First-principles data

| Compound | Space group | System | Theory | Surface energy per unit area [J/m^2] |
|---|---|---|---|---|
| MgGeO3 | C2/m | (001) surface, 17.8 Å film | PBE | 0.85 |
| TiTaGe2Si2 | #5 | (100) slab, 4.3 Å thin film | PBEsol | 1.65 |